Ge1 Se4 Sn3 Te4, two-dimensional structure
functional: PBE
electronic DOS in a window of about ±0.4 eV centered on the Fermi energy: 0.443 states/eV per atom

ε-Ti2N (space group P42/mnm), neutral Ti vacancy, 24-atom cell
functional: PBEsol
electronic DOS in a window of about ±0.4 eV centered on the Fermi energy: 0.612 states/eV per atom